DFT results

Within SevenNet-0 (machine-learned potential), cubic BaO₃Zr (uniaxial strain ∥ [110]: -1.6%) is found to have an E_strain of 2.673 meV atom⁻¹ and a tension-positive uniaxial stress of -3.480 GPa.